| Formula | Case | Functional | Remark | Decadic logarithm of the uptake rate ratio r(W(110))/r(Si3N4) at 150 °C | Decadic logarithm of the uptake rate ratio r(W(110))/r(Si3N4) at 250 °C | Decadic logarithm of the uptake rate ratio r(W(110))/r(Si3N4) at 350 °C |
|---|---|---|---|---|---|---|
| W(110) (bare) against a-Si3N4 terminated by NH2 at 4.3 per nm² and NH at 4.3 per nm² | initial uptake of tetrakis(tert-butoxo)hafnium with no inhibitor, precursor at 10 Pa | transition-state theory on rev-vdW-DF2//r2SCAN+rVV10 (no better than guessing on published processes) | this method missed its lab check on sticking probabilities; first steps on ideal surfaces, not a film's selectivity; one patch of a glass that a learned potential made; the slab has a lower form; this approach missed its lab check on selectivity; uptake on W(110) may be too high | 3.1 | 4.6 | 5.6 |